[revTPSS] V3Ta2Si (P63/mmc, No. 194): net spin moment = 0.00 Bohr magnetons per atom
[r2SCANh] ordered CdGa0.875Al0.125PS (P1, No. 1): net spin moment = 0.00 Bohr magnetons per atom
[r²SCAN] L21 InPd2Tm (remark: 4f moments left out): net spin moment = 0.00 Bohr magnetons per atom
[HSE06+D3] BiB31N32 (Imm2, No. 44) (remark: the magnetic order is undecided): net spin moment = 0.03 Bohr magnetons per atom
[r²SCAN] MgNa2Si2O6 (Fdd2, No. 43): net spin moment = 0.00 Bohr magnetons per atom
[r2SCAN+rVV10] CsCu2VSe4 (Ama2): net spin moment = 0.00 Bohr magnetons per atom
[r²SCAN] ScNb2O6 (P42/mnm): net spin moment = 0.00 Bohr magnetons per atom
[r²SCAN] SrPd5Sn3 (Pnma): net spin moment = 0.00 Bohr magnetons per atom
[r2SCAN+U] Ti2CrO5 (P-1, No. 2): net spin moment = 0.00 Bohr magnetons per atom
[r2SCAN+rVV10] Bi2SbSe3 (P-3m1, No. 164): net spin moment = 0.00 Bohr magnetons per atom
[r²SCAN] TaGaCa2O6 (P21/m, No. 11): net spin moment = 0.00 Bohr magnetons per atom
[r2SCAN+U] Bi2Mn13Al4Ge2O28 (C2/m) (remark: the magnetic order is undecided): net spin moment = 0.10 Bohr magnetons per atom
[r²SCAN] Pt3Y4Si (Pm, No. 6): net spin moment = 0.00 Bohr magnetons per atom
[r2SCAN+rVV10] Fe2CaP2 (I4/mmm, No. 139): net spin moment = 0.00 Bohr magnetons per atom
[r²SCAN] ordered SrPt2SiAs0.5P0.5 (I-4m2, No. 119): net spin moment = 0.00 Bohr magnetons per atom
[r²SCAN] PdHfSi (Pnma, No. 62): net spin moment = 0.00 Bohr magnetons per atom